At the r2SCAN meta-GGA level, a neutral missing Ga atom (v<sub>Ga</sub>) in tetragonal AgGaS<sub>4</sub>Si in #82 shows a change in net magnetic moment per vacancy of 1 μB.
According to r2SCAN+rVV10, orthorhombic RhSiTe in #61 has a theoretical density of 7.59 g cm⁻³, an energy relative to competing phases of -2 meV per atom and a cohesive energy (E<sub>coh</sub>) of 4.95 eV/atom.
At the r2SCAN meta-GGA level, trigonal As<sub>2</sub>C<sub>7</sub>Zr<sub>8</sub> in #164 shows a net magnetization of 0.00 μB per atom.
At the r2SCAN meta-GGA level, WC-type CCr shows a shear modulus of 256 GPa and a Young's modulus of elasticity of 622 GPa.
At the r2SCAN+rVV10 level, Ba2Bi in I4/mmm shows an enthalpy of formation of -1.01 eV/atom.
According to r2SCAN meta-GGA, CuAg5 in P-62m has a theoretical density of 10.17 g cm⁻³, an energy relative to competing phases of 70 meV per atom, a cohesive energy (E<sub>coh</sub>) of 2.97 eV/atom and a DOS at E<sub>F</sub> of 0.28 per eV per atom.
At the r2SCAN+rVV10 level, hexagonal Gd<sub>3</sub>La in #194 shows a net magnetization of 6.13 μB per atom.
According to r2SCAN meta-GGA, monoclinic GeS<sub>4</sub>SnSr<sub>2</sub> in #8 has a net magnetization of 0.00 μB per atom.
At the r2SCAN meta-GGA level, MgCoFeO4 in Imma shows a shear modulus of 85 GPa and a Young's modulus of elasticity of 221 GPa.
According to r2SCAN meta-GGA, trigonal GaInN<sub>2</sub> in #156 has a shear modulus of 73 GPa and a Young's modulus of elasticity of 190 GPa.
According to HSE06 hybrid DFT, orthorhombic AlI<sub>8</sub>Nb in #63 has a calculated VBM–CBM gap of 1.46 eV.
At the r2SCAN meta-GGA level, the (01-11) surface of T2-Al<sub>2</sub>C<sub>2</sub>Mg shows a surface energy γ of 1.60 J m⁻².
According to r2SCAN meta-GGA, rhombohedral Al<sub>3</sub>Ga<sub>2</sub>Pd<sub>3</sub>Pt in #160 has a theoretical density of 8.86 g cm⁻³, an energy relative to competing phases of 58 meV per atom, a cohesive energy (E<sub>coh</sub>) of 4.60 eV/atom and a DOS at E<sub>F</sub> of 0.32 per eV per atom.
According to DFT (PBEsol), rhombohedral CaO<sub>4</sub>Pu in #166 (remark: the magnetic order is undecided) has a net magnetization of 0.33 μB per atom.
According to r2SCAN meta-GGA, trigonal B<sub>3</sub>GaMgTi in #164 has a shear modulus of 90 GPa and a Young's modulus of elasticity of 223 GPa.
According to r2SCAN meta-GGA, ScHf6Sn2N6 in P-3m1 has a theoretical density of 11.49 g cm⁻³, an energy relative to competing phases of 67 meV per atom, a cohesive energy (E<sub>coh</sub>) of 6.73 eV/atom and a DOS at E<sub>F</sub> of 0.23 per eV per atom.
According to r2SCAN meta-GGA, tetragonal Hg<sub>4</sub>MgS<sub>4</sub>Se in #82 has a bulk modulus of 57 GPa.
According to r2SCAN+rVV10, TaW3Bi in P4/nmm has a net magnetization of 0.00 μB per atom.
According to r2SCAN meta-GGA, monoclinic C<sub>3</sub>Ti<sub>2</sub>Zr<sub>2</sub> in #12 has a bulk modulus of 186 GPa.
At the r2SCAN meta-GGA level, hexagonal AlCaPd<sub>4</sub> in #191 shows an enthalpy of formation of -0.75 eV/atom.
According to r2SCAN+rVV10, rhombohedral CsN<sub>4</sub>NbW in #166 has a theoretical density of 5.08 g cm⁻³, an energy relative to competing phases of 41 meV per atom and a cohesive energy (E<sub>coh</sub>) of 5.82 eV/atom.
According to r2SCAN meta-GGA, tetragonal Al<sub>4</sub>CuNa<sub>2</sub>Si<sub>2</sub> in #139 has a mean atomic volume of 18.8 Å3/atom.
At the r2SCAN meta-GGA level, KGdCuWO6 in P21 shows a mean atomic volume of 13.1 Å3/atom.
According to r2SCAN meta-GGA, monoclinic Ag<sub>2</sub>As<sub>3</sub>Li<sub>7</sub> in #9 has a net magnetization of 0.00 μB per atom.